Computed values

r2SCAN+rVV10 run on CrTl in Fd-3m finished: net magnetization = 0.0 μB/atom
OFR2 run on K2FeRuO6 in R3m, -1.5% axial strain in the [0001] direction finished: net magnetization = 0.2 μB/atom
DFT-LDA run on CsCrTe2 in R3m, pressure: 1 GPa finished: net magnetization = 0.8 μB/atom
MS0 run on Gd2YMn4Sn4 in Immm (remark: not the ground state) finished: net magnetization = 2.7 μB/atom
WC run on LuPt2Ni in P4/mmm finished: net magnetization = 0.1 μB/atom
GGA-PBEsol run on CoNi4Ru2Al4 in P3m1, +1.5% shear strain between [11-20] and [1-100] finished: net magnetization = 0.1 μB/atom
r2SCAN meta-GGA run on VAu3 in I4/mmm (remark: not the ground state) finished: net magnetization = 0.7 μB/atom
AM05+U run on AgCoRhF6 in P312 finished: net magnetization = 0.3 μB/atom
PBEsol+SOC run on SmTeF in P4/nmm finished: net magnetization = 1.7 μB/atom
GGA-PBEsol run on CMn2 in C2/m, uudd state finished: net magnetization = 0.0 μB/atom
GGA-PBEsol run on Mn5ZnGa4 in P4/mmm, (001) plane strained biaxially by +2.4%, remaining dimensions unchanged finished: net magnetization = 1.3 μB/atom
DFT-LDA run on URuGa5 in P4/mmm, +2.4% axial strain in the [001] direction finished: net magnetization = 0.0 μB/atom
HISS run on Cu2MnZrS4 in Fmm2 finished: net magnetization = 0.0 μB/atom
r2SCAN0 run on melilite-type Ba2CuGe2O7 finished: net magnetization = 0.1 μB/atom
r2SCAN+rVV10 run on Hf2VS2Se4 in P-3m1, +0.8% axial strain in the [0001] direction finished: net magnetization = 0.1 μB/atom
GGA-PBEsol run on Fe5Co2Pt2Ni in P4mm, (100) plane strained biaxially by +2.4%, remaining dimensions unchanged finished: net magnetization = 1.9 μB/atom
MS1 run on cubic perovskite TlNiF3 in Pm-3m, (110) plane strained biaxially by +2% finished: net magnetization = 0.0 μB/atom [measured: unstrained TlNiF3 (6H, P63/mmc): saturation moment per atom 0.084 μB (77 K)]
GGA-PBEsol run on Ti2Cu3 in P4/nmm finished: net magnetization = 0.1 μB/atom
mBEEF run on FeCo5Al4 in P4/mmm, at 20 GPa finished: net magnetization = 0.5 μB/atom
WC run on ErCuO3 in R-3c (remark: not the ground state) finished: net magnetization = 0.6 μB/atom
DFT-LDA run on Pt4PdNi5 in P4/mmm finished: net magnetization = 0.4 μB/atom
r2SCAN meta-GGA run on Pu2Rh2In in P4/mbm finished: net magnetization = 2.0 μB/atom
r2SCAN meta-GGA run on Mn2Ni2PdCu in P4/mmm finished: net magnetization = 1.6 μB/atom
HSE06 hybrid DFT run on PtCoNi in P3m1 finished: net magnetization = 1.0 μB/atom
v2-sregTM run on CoNi4Fe3 in I4/mmm, with the lattice vectors of CoPt4Fe3 (remark: doubtful: the cells may be in different spin or electronic states, so their differences needn't come from the stated change) finished: net magnetization = 1.4 μB/atom
DFT-LDA run on Ti3Si in Fm-3m finished: net magnetization = 0.2 μB/atom
HSE06 hybrid DFT run on TiAu2In in P4/mmm finished: net magnetization = 0.3 μB/atom
PBEsol+SOC run on V2Co in P-3m1 finished: net magnetization = 0.3 μB/atom
HSE06 hybrid DFT run on PbCrF6 in R-3m, on the lattice of PbRhF6 finished: net magnetization = 0.2 μB/atom
r2SCAN meta-GGA run on TiMoVO6 in P-31c finished: net magnetization = 0.3 μB/atom
r2SCAN meta-GGA run on CaCoSb2 in P4/nmm, at 6 GPa finished: net magnetization = 0.2 μB/atom
BLYP run on PtCo4Ni3 in Pmm2 finished: net magnetization = 1.1 μB/atom